{"formula": "CoTe2", "sg": "P-3m1", "xc": "r2SCAN+rVV10", "net magnetic moment μ [Bohr magnetons per atom]": 0.00}
{"formula": "AsTeSe2", "sg": "P1", "xc": "r2SCAN+rVV10", "net magnetic moment μ [Bohr magnetons per atom]": 0.00}
{"formula": "Zn3Sb2As4", "sg": "Fd-3m", "xc": "r2SCAN+rVV10", "net magnetic moment μ [Bohr magnetons per atom]": 0.00}
{"formula": "RuO3", "sg": "R-3c", "xc": "DFT (r2SCAN)", "remark": "the magnetic order is undecided", "net magnetic moment μ [Bohr magnetons per atom]": 0.00}
{"formula": "Mg2(SO4)S", "sg": "I-42d", "xc": "r2SCAN+rVV10", "net magnetic moment μ [Bohr magnetons per atom]": 0.00}
{"formula": "Nb2MoO6", "sg": "P21/m", "xc": "hybrid DFT (HSE06)", "net magnetic moment μ [Bohr magnetons per atom]": 0.00}
{"formula": "HfNbSi2", "sg": "P1", "xc": "DFT (r2SCAN)", "net magnetic moment μ [Bohr magnetons per atom]": 0.00}
{"formula": "Rb3Fe2GaO6", "sg": "P21", "xc": "DFT (r2SCAN)", "net magnetic moment μ [Bohr magnetons per atom]": 0.00}
{"formula": "TlPb2BiTeSe3", "sg": "Pmmm", "xc": "r2SCAN+rVV10", "net magnetic moment μ [Bohr magnetons per atom]": 0.00}
{"formula": "La9Ni5O19", "sg": "Fmm2", "xc": "r2SCAN+U", "net magnetic moment μ [Bohr magnetons per atom]": 0.00}
{"formula": "SrSc2O4", "sg": "Pnma", "xc": "DFT (r2SCAN)", "net magnetic moment μ [Bohr magnetons per atom]": 0.00}
{"formula": "Ti2Ga2N", "sg": "Cm", "xc": "DFT (r2SCAN)", "net magnetic moment μ [Bohr magnetons per atom]": 0.00}